Computed values

According to PET-MAD-S 1.6 (machine-learned potential), C15 Co2Nb ((110)-plane biaxial strain: -1.5%) has a strain energy of 7.049 meV atom⁻¹ and a mean in-plane stress σ_∥ (positive = tensile) of -6.202 GPa.

At the DFT-PBE level, orthorhombic Ba2O6ScTa (Amm2) (uniaxially strained by -0.5% along [010]) shows a cell volume per atom of 14.5 A^3/atom.

According to DFT (r2SCAN), rhombohedral C7Ta5W2 (R-3m) (uniaxially strained by +1% along [1-100]) has a unit-cell edge length c of 53.58 Å, a ρ of 14.70 g/cm^3, an average nearest-neighbor distance ⟨d_NN⟩ of 2.205 Å, a shortest C–neighbor distance in the first coordination shell of 2.162 Å, a d_max from C to its first coordination shell of 2.254 Å and a ⟨ε_⊥⟩ of -0.275 %.

At the DFT (LDA) level, trigonal CsF6RbSn (P-3m1) (P-3m1 configuration, 100% heteroatomic pairs) shows a bulk modulus of 35 GPa.

At the DFT-PBE level, hexagonal GePdTa (P-62m) shows a cell volume per atom of 16.1 A^3/atom.

According to SevenNet-0 (machine-learned potential), InNTi2 MAX phase (uniaxially strained by -2.25% along [11-20]) has a strain energy of 2.916 meV atom⁻¹ and a uniaxial stress (tension positive) of -2.871 GPa.

At the DFT-PBE level, GeSi6C7 (R3m) shows a calculated lowest direct band-gap energy E_dir of 3.102 eV.

According to optB88-vdW, Na6ZnSb2 (C2/m) has a cell volume per atom of 28.2 A^3/atom.

At the DFT-PBEsol level, cubic NiSbSc (F-43m) (constrained to the YNiSb lattice) (remark: doubtful: the gap is so narrow that the bands may be inverted) shows a CBM effective mass of 0.86 mₑ.

According to DFT (r2SCAN), orthorhombic Mo5Ta3 (Pmmm) ((010)-plane biaxial strain: -1.5%) has a D(E) averaged from about 0.2 eV below to about 0.2 eV above E_F of 0.522 states/eV per atom, a strain energy of 9.011 meV atom⁻¹ and a mean in-plane stress σ_∥ (positive = tensile) of -5.751 GPa.

According to DFT-PBE, trigonal B2C2HgIn (P-3m1) (remark: doubtful: it includes the strain energy of another functional's geometry) has a ΔE_f of 0.42 eV/atom.

At the DFT (LDA) level, cubic ORb (F-43m) shows a ΔE_f of -0.45 eV/atom. When Rb2O2 (Immm) is measured, the formation enthalpy is -472 kJ/mol (298 K).

According to rev-vdW-DF2, trigonal CSeSn2Te5 (P3m1) has a unit cell dimension a of 4.119 Å, a unit-cell edge length c of 17.02 Å, a ρ of 6.417 g/cm^3 and an average nearest-neighbor distance ⟨d_NN⟩ of 2.856 Å.

According to DFT-PBEsol, a two-dimensional structure of NbSe2 (in-plane uniaxial ε = +1%, ⊥ shortest lattice translation) has a vacuum work function of 5.61 eV.

According to PET-OMat-S+D3(BJ) (machine-learned potential), GeSiC2 (P3m1) (+2% biaxial strain in the (0001) plane) has a strain energy of 13.83 meV atom⁻¹ and a mean in-plane stress σ_∥ (positive = tensile) of 9.544 GPa.

According to DFT-PBE, monoclinic CuILi2S3Te (Cm) has a CBM effective mass of 0.40 mₑ.